DFT results

Q: What does scalar-relativistic PBE0 give for a single gas-phase pair of neutral Ge and Ir atoms (ΔE = E$_{pair}$ − ΣE_atom, lowest electronic state identified) (remark: not checked against measurements; lacks spin-orbit coupling, which matters here)?
A: The interaction energy (1.6 Å apart) is 6.514 eV, the interaction energy (1.8 Å apart) is -1.099 eV and the interaction energy (2 Å apart) is -3.860 eV.

Q: What does scalar-relativistic r2SCAN give for an isolated pair of neutral Co and I atoms (lowest electronic state found, relative to the separate atoms) (remark: not checked against measurements; r2SCAN's free Co atom has a configuration that isn't the lowest in CCSD(T))?
A: The interaction energy (1.6 Å apart) is 8.554 eV, the interaction energy (1.8 Å apart) is 1.274 eV, the interaction energy (2 Å apart) is -1.779 eV and the interaction energy (2.2 Å apart) is -2.877 eV.

Task: estimate the scalar-relativistic CCSD(T) result for a single gas-phase pair of neutral Lu and Ir atoms (ΔE = E$_{pair}$ − ΣE_atom, lowest electronic state identified) (remark: not checked against measurements; less sure, as one determinant describes the pair poorly).
Answer: interaction energy (0.9 Å apart) 452.1 eV

Q: What does scalar-relativistic r2SCAN give for a single gas-phase pair of neutral He and Ag atoms (ΔE = E$_{pair}$ − ΣE_atom, lowest electronic state identified) (remark: not checked against measurements)?
A: The interaction energy (0.07 Å apart) is 10980.4 eV, the interaction energy (0.1 Å apart) is 6374.7 eV, the interaction energy (0.125 Å apart) is 4396.2 eV, the interaction energy (0.15 Å apart) is 3189.1 eV, the interaction energy (0.2 Å apart) is 1881.1 eV and the interaction energy (0.25 Å apart) is 1222.9 eV.